{"compound": "C₂Cl₂O₂Pt", "space_group": "Cmcm", "method": "r²SCAN+D4", "mean atomic volume [Å³ per atom]": 24}
{"compound": "Cl₅CoCs₂", "space_group": "P4/mmm", "method": "r²SCAN+U+rVV10 fit to orders, mean field", "Néel temperature in the mean-field approximation from a fit to the energies of magnetic configurations [K]": 205}
{"compound": "Li₃Ni₂O₆Sb", "space_group": "C2/m", "method": "r²SCAN+U", "theoretical density [g/cm^3]": 5.26, "ΔE vs. competing phases [meV atom⁻¹]": -28}
{"compound": "Sr2SbI", "space_group": "R3m", "method": "r²SCAN+rVV10", "mean atomic volume [Å³ per atom]": 40}